Simulation summary

## Ge4Ir3Mg2Pt [P-4m2, no. 115]
DFT-r2SCAN results
Ge 4p PDOS per atom integrated over occupied states: 2.9
occupied Ge 4p band center relative to the Fermi level: -4.70 eV

## CoCs3O2 [Pnma, no. 62]
r²SCAN+rVV10 results
E_hull: 0.0 meV atom⁻¹
atomisation energy per atom: 3.40 eV atom⁻¹
volumetric mass density: 4.97 g/cm³

## Br6KU [Cc, no. 9]
r²SCAN+rVV10 results
electric field gradient Vzz at K: 0.67 ×10²¹ V/m²
ηQ(K): 0.28
unsigned quadrupole coupling constant (QCC) of K: 0.970 MHz
highest NQR transition frequency for K: 0.491 MHz

## Sr2Pt3CuAl4 [P-4m2]
DFT-r2SCAN results
color coordinate L*: 86
CIELAB a*: -1
CIELAB b*: 3
C* value in CIELAB color space: 4